First-principles data

- CrVOF5 in P1, No. 1: DFT (r2SCAN) magnetic moment 0.17 μ_B/atom
- Sr2NbZrO6 in P4/mmm: SevenNet-l3i5 (machine-learned potential) wavenumber of the lowest-lying optical phonon at the Brillouin zone centre (negative if imaginary) -36.35 cm⁻¹
- Fe2CoNi2 in R-3m: MEAM (force field) c44 55.35 GPa, Poisson's ratio from the Hill-averaged bulk and shear moduli 0.339, polycrystalline P-wave velocity 5.824 km s⁻¹, transverse elastic wave velocity in the polycrystal 2.875 km s⁻¹, θD^el 427.6 K
- InVP2Br2 in P-6m2, No. 187: PBE+D3(BJ) density of states within about 0.2 eV of the Fermi energy 0.583 states/eV per atom
- dhcp Pd in P63/mmc, started as P63/mmc: GFN1-xTB (tight binding) E − E_fcc 13.82 meV atom⁻¹
- Ba2CuS3 in P-6, No. 174: DFT (r2SCAN) density 3.463 g/cm3, nearest-neighbor distance averaged over all atoms 2.483 angstrom, a 7.197 angstrom, lattice constant c 4.643 angstrom, mean first-shell distance at the S site 2.191 angstrom
- TaZrN2 in P-6: PET-OMAD-S (machine-learned potential) enthalpy of formation -1.51 eV atom⁻¹
- VMoSe3Te in P3m1: DFT-PBE (remark: doubtful) density of states within about 0.2 eV of the Fermi energy 0.215 states/eV per atom, degree of spin polarisation around EF -35.84 %
- CaCuOS in Pmmm, No. 47: DFT-PBE mean Fermi speed 5.862 10⁵ m/s
- HgZn3Se2Te2 in Pmm2, No. 25, biaxially strained by -1% in the (001) plane: HSE06@PBE computed Eg^dir 1.076 eV
- FeCo2Au4 in R-3m, No. 166: EAM (force field) wavenumber of the lowest-lying optical phonon at the Brillouin zone centre (negative if imaginary) 29.93 cm⁻¹
- KLaHf2O6 in Fm-3m, at 6 GPa: DFT (r2SCAN) mean atomic volume 13.5 Å³ per atom